DFT results

When Fe$_{7}$TiO$_{12}$ (C2/m, monoclinic) is calculated with r²SCAN+U, the formation energy is -1.89 eV per atom.
When K$_{2}$CaSc$_{2}$S$_{5}$ (P2$_{1}$/m, monoclinic) is calculated with r²SCAN+rVV10, the formation energy is -2.11 eV per atom.
When Cs$_{2}$Cu$_{4}$ClF$_{11}$ (Pnn2, orthorhombic) is calculated with r2SCAN meta-GGA, the formation energy is -2.03 eV per atom.
When PbHfO3 (R-3) is calculated with DFT (PBE), the formation energy is -2.49 eV per atom.
When MgVReO7 (R3, #146) is calculated with r2SCAN meta-GGA, the formation energy is -2.25 eV per atom.
When Re$_{3}$Be$_{2}$Si$_{4}$ (Fddd, orthorhombic) is calculated with DFT (PBE), the formation energy is -0.35 eV per atom.
We ran DFT (PBE) on LaEr3CO4 (Cmc21) and found that its formation energy is -2.70 eV per atom.
When InAl$_{2}$P$_{3}$ (Cmc2$_{1}$, orthorhombic) is calculated with HSE06 hybrid DFT, the formation energy is -0.60 eV per atom.
When Ag2HgI4 (P-42m) is calculated with r²SCAN+D4, the formation energy is -0.31 eV per atom.
When BiMg2AlO6 (C2) is calculated with r2SCAN meta-GGA, the formation energy is -2.25 eV per atom.
When Mg4TiGe3O12 (R3) is calculated with HSE06 hybrid DFT, the formation energy is -2.41 eV per atom.
We ran DFT (PBE) on YCo$_{2}$B$_{6}$ (Cmmm, orthorhombic) and found that its formation energy is -0.46 eV per atom.
When Ca$_{5}$V$_{4}$O$_{9}$ (C2/m, monoclinic) is calculated with DFT (PBEsol), the formation energy is -2.36 eV per atom.
We ran r²SCAN+D4 on Bi2IBr (C2/m) and found that its formation energy is -0.43 eV per atom.
We ran r²SCAN+rVV10 on Eu$_{8}$Cl$_{15}$F (Pm, monoclinic) and found that its formation energy is -2.91 eV per atom.
When Rb4TeO5 (I4) is calculated with r²SCANh, the formation energy is -1.53 eV per atom.